HISS predicts that V_O near the a-Al2O3/bixbyite-In2O3(001) interface (site with 2 Al and 2 In neighbors in amorphous Al2O3, 0.0 Å away from interface 2) (remark: one site in one model; shallow levels aren't counted; the defect moves or rebonds away from this site; includes a wider rearrangement of the stack; a lower structure may be missing) has a stable charge state with the Fermi level at the valence band maximum of bixbyite In2O3 of 2 e and an energetically favored defect charge for a Fermi energy at the bottom of the bixbyite In2O3 conduction band of 0.00 e.